formula; space group; system; theory; remark; result
SiO2(101) (α-cristobalite, 4.9 Cl nm⁻²); -; "Al atom (in C2H6Al; bonded to 2 C, and to Cl of the surface) of reacted AlMe3 (split into C2H6AlCl (with Cl from the slab, with no bond to the surface) and CH3 (on Si)), at a coverage of 0.61/nm²"; PBEsol ΔSCF on r2SCAN+rVV10 geometries; "its lab check passed, but had no case like this; its calibration, in a metal, may not carry over; other products may be lower"; binding energy E_b of the aluminum 2p3/2 level with respect to the vacuum level of the surface without adsorbates (calibrated to one measured line) 79.21 eV
monoclinic hafnium oxide; P21/c, no. 14; W at the Hf position next to a vacancy on the O sublattice, charge 0, spin 1, on the O site with 4 Hf at a mean 2.20 Å, about C1 symmetry, nucleus: Hf with 7 O at 2.04 to 2.27 Å, 3.33 Å from the atom with the most spin; PBEsol on HSE06 geometries; -; ∫(ρ↑ − ρ↓) dV over the atom's Voronoi cell 0.006 electrons